First-principles data

compound  system  method  remark  result
amorphous In-Ga-Zn-O (In:Ga:Zn = 5:1:6)  O atom (bonded to 3 In and 1 Zn at 2.02 to 2.32 Å), undefected host, quenched structure no. 7  LAK on r2SCAN geometries  such values missed their lab check; a learned potential made the glass  quadrupole coupling C_Q of ¹⁷O 2.91 MHz
an extra Bi atom in porous organosilicate glass (SiCOH) with two methyl groups to three Si  charge +1, Fermi level at mid-gap, mean over cells' lowest sites  PBEsol on r2SCAN geometries  not checked against measurements; the glass is a bond-switching model  solution energy (against bulk Bi) 3.03 eV; solution energy (against a free Bi atom) 0.13 eV
a-GaZnO (Ga:Zn = 1:1)  Ga atom (bonded to 4 O at 1.82 to 1.91 Å) (the lower in coupling of 2 such), undefected host, quenched structure no. 3  r2SCAN with semicore states  such values missed their lab check; a learned potential made the glass  quadrupole coupling C_Q of ⁷¹Ga 17.7 MHz
surface reaction CH3CH2CH2_ads → CH3CH2CH_ads + H_ads on single-crystal Ir(100)  -  harmonic transition-state theory on optB88-vdW//rev-vdW-DF2  the same calculation in rev-vdW-DF2 missed its lab check on barriers  log10 of the forward rate constant in s⁻¹ (200 °C) 11.9; log10 of the forward rate constant in s⁻¹ (300 °C) 12.1; log10 of the forward rate constant in s⁻¹ (400 °C) 12.2; log10 of the backward rate constant in s⁻¹ (300 °C, per site at unit coverages) 7.6